{"formula": "ordered Ba0.25Ca0.75Al2", "sg": "P3m1", "case": "point defect Hf_Ca (next to 12 Al, 3 Ba and 1 Ca), on 1 of 9 sublattice sites", "xc": "PBEsol", "density of states within about 0.4 eV of the Fermi level [states/eV per atom]": 0.507}
{"formula": "In2Pd3Sb", "case": "(110)-oriented film, thickness: approx. 12 Å, indexing: ordered cell", "xc": "PBEsol", "lattice constant a [Å]": 5.539, "lattice constant b [Å]": 7.035, "mean distance to the nearest neighbour [Å]": 2.667, "height between the outermost atoms [Å]": 10.39}
{"formula": "CuAl4", "sg": "I4/mmm", "case": "Ge substituting for Al (next to 8 Al and 4 Cu), 12.5% Ge", "xc": "r2SCAN+D3(BJ)", "density of states within about 0.4 eV of the Fermi level [states/eV per atom]": 0.326}
{"formula": "Ni2PdSc3 (110)", "sg": "P4/mmm", "case": "9.0 Å thick film", "xc": "LDA", "work function [eV]": 3.7}
{"formula": "InCu2Hf", "case": "(110)-oriented film, t ≈ 9 Å, outermost Cu atoms replaced with Ni", "xc": "PBEsol", "density of states within about 0.2 eV of the Fermi level [states/eV per atom]": 0.613}
{"formula": "Cu2Li2TeO6", "sg": "C2/m", "case": "neutral point defect v_Cu, 33-site supercell, all Δμ = 0 relative to the elemental phases", "xc": "MACE-MPA-0 (machine-learned potential)", "defect formation energy [eV]": 1.2}
{"formula": "Cr3Si-type trimolybdenum silicide", "case": "point defect Nb_Si, on 1 of 8 sublattice sites", "xc": "BEEF-vdW", "density of states within about 0.4 eV of the Fermi level [states/eV per atom]": 0.568}
{"formula": "BeCsBr3", "sg": "C2/m", "case": "point defect Te_Br (5-fold site), on 1 of 24 sublattice sites", "xc": "MS-B86bl", "remark": "doubtful: it includes the strain energy of another functional's geometry", "substitution energy [eV]": 2.6}
{"formula": "ordered Cd0.25Hg0.25Zn0.5Te", "sg": "Cm", "xc": "HSE12", "theoretical band gap [eV]": 1.5}
{"formula": "KClF2", "sg": "R-3m", "xc": "r2SCAN", "remark": "doubtful", "hole mass (harmonic mean over directions) [m_e]": 3.376}
{"formula": "ZnPd6Co", "sg": "P4/mmm", "case": "neutral point defect O_i, 32-atom supercell", "xc": "PBEsol", "remark": "doubtful", "net spin moment of the cell [μB]": 12.7}
{"formula": "CuSr2P2O8 (001)", "sg": "C2/m", "case": "18.8 Å thick film", "xc": "optB88-vdW", "remark": "not the ground state", "electron affinity [eV]": 5.0}
{"formula": "Ni8Co3", "sg": "C2/m", "xc": "HSEsol", "density of states within about 0.4 eV of the Fermi level [states/eV per atom]": 0.368, "spin polarisation near the Fermi level [%]": -45.40, "largest spin moment on one atom [μB]": 2.139}
{"formula": "BiSn2Pd9", "sg": "P4/mmm", "case": "point defect Cd_Sn, 25% Cd-doped", "xc": "TM", "remark": "doubtful: the average over energy may be far from the value at the Fermi level itself, and can even change the other way", "density of states within about 0.4 eV of the Fermi level [states/eV per atom]": 0.459}
{"formula": "Hf3S5Te", "sg": "P3m1", "case": "point defect I_S (site 3 of 5), on 1 of 20 sublattice sites", "xc": "r2SCAN", "density of states within about 0.4 eV of the Fermi level [states/eV per atom]": 0.255}
{"formula": "ZrTi2SnS8", "sg": "P3m1", "case": "neutral Sn-on-S antisite (site 1 of 8), 36-atom cell, from the pure elements", "xc": "r2SCAN", "remark": "doubtful: it includes the strain energy of another functional's geometry", "defect formation energy [eV]": 1.7}